Calculated properties

| formula | symmetry | system | functional | valence band maximum below the vacuum level [eV] |
|---|---|---|---|---|
| (10$\bar{1}$0)-oriented hexagonal CrSi$_{2}$ surface | - | top layer 2 Si, then Si, from the bulk band edges | r2SCAN | 4.5 |
| (10$\bar{1}$)-oriented monoclinic MoMn$_{2}$P$_{12}$ surface | #15 | top layer P, then 3 P, from the bulk band edges | HSE06 | 5.6 |
| (010)-oriented monoclinic Sr$_{2}$GeO$_{4}$ surface | #14 | top layer a half-occupied layer of Sr, then O, from the bulk band edges | HSE06 | 5.5 |
| Cu2ZnO4 | Fd-3m | (311) surface, ending in Cu over 3 O, from the bulk band edges | HSE06 | 6.9 |